Formula	Symmetry	Case	expt.	Functional	Remark	Result
Al2GeS	I-42d	-1.5% biaxial strain in the (110) plane, other dimensions held	-	AM05	-	calculated smallest direct gap 1.387 eV
CaMgCu	I4mm	-	-	HSE12s	doubtful	density of states within about 0.2 eV of the Fermi level 0.546 states/eV per atom
HfAsBi	P4/nmm	-	-	LDA	-	formation energy -0.24 eV/atom
Tl$_2$CdZnF$_6$	Fm-3m	on the lattice of Cs2CdZnF6	-	GW (G0W0 from PBE)	-	calculated band gap 6.31 eV
rock-salt TiC	Fm-3m	-1% uniaxial strain along [111]	-	MEAM (force field)	without LO-TO splitting	highest zone-center phonon frequency 695 cm-1
Cd$_3$BiBr$_2$Cl	Pm	-	-	PBEsol	-	density 4.659 g/cm³; mean distance to the nearest neighbour 2.627 Å; lattice constant a 7.443 Å; lattice constant b 4.778 Å; lattice constant c 7.483 Å; β of the conventional cell 96.76 °
VTl$_2$F$_4$	I4/mmm	+2.4% biaxial strain in the (001) plane, other dimensions held	-	HSE06	-	largest spin moment on one atom 2.426 μB; energy relative to the unstrained cell 7.183 meV/atom; mean in-plane stress, positive in tension 2.514 GPa
K$_2$CdSiS$_4$	C2	-	-	PET-OMAD-S+D3(BJ) (machine-learned potential)	-	bulk modulus 31 GPa
copper diphosphide	P2$_1$/c	-	formation enthalpy = -121 kJ/mol, or -0.418 eV/atom (298 K)	r²SCAN	-	formation energy -0.17 eV/atom
Zr3Sn	Pm-3m	-	-	r²SCAN	-	density of states within about 0.2 eV of the Fermi level 1.069 states/eV per atom; mean Fermi velocity 3.109 10⁵ m/s; Drude plasma energy (mean over directions) 4.080 eV; resistivity times mean free path, ρλ (mean over directions) 12.28 10⁻¹⁶ Ω m²
Ta$_5$Nb$_2$	R-3m	-	-	PET-OMAD-S (machine-learned potential)	-	elastic constant C44 20.63 GPa; Poisson's ratio (Hill average) 0.439; longitudinal speed of sound in a polycrystal 3.641 km/s; transverse speed of sound in a polycrystal 1.200 km/s; elastic Debye temperature 156.2 K
Mg$_2$SeTe	P4/mmm	-	-	PET-MAD-S 1.6+D3(BJ) (machine-learned potential)	-	shear modulus (Hill average) 39.04 GPa; Young's modulus (Hill average) 95.38 GPa; energy relative to the P3m1 structure 41.87 meV/atom; Poisson's ratio (Hill average) 0.221; longitudinal speed of sound in a polycrystal 4.865 km/s; transverse speed of sound in a polycrystal 2.910 km/s